Calculated properties

formula & system & theory & remark & result \\
\hline
amorphous HfO2 with 6.7 OH per nm² & C atom (bonded to 3 H and O) of intact adsorbed MeOH, coverage 0.84 per nm² & HSE06 ΔSCF on r²SCAN+rVV10 geometries & its lab check passed, but had no case like this; one small patch, and a learned potential made the glass & C 1s core ionization energy (relative to the vacuum level of the surface with no adsorbate, calibrated using one experimental peak) 291.31 eV \\
gaseous tris(N,N'-diisopropylformamidinato)yttrium (Y(iPr-fmd)3) & C atom (bonded to 3 H and C; one of 12 alike), isolated molecule & HSE06 ΔSCF on r²SCAN+rVV10 geometries & its lab check passed, but lacked some of these elements & binding energy E$_{b}$ of the carbon 1s level with respect to the vacuum level on a scale anchored to one measured peak 289.88 eV; XPS chemical shift of C 1s vs. C bonded to 4 H in CH$_{4}$(g) -0.96 eV \\